Compound  Symmetry  Case  Method  Remark  Energy measured from that of the R3m ordering with an unlike-pair fraction of 15% [meV/atom]
TaSeS  R3m, rhombohedral  ordering with R3m symmetry, 25% of pairs unlike  DFT (LDA)  doubtful: it includes the strain energy of another functional's geometry  -10.70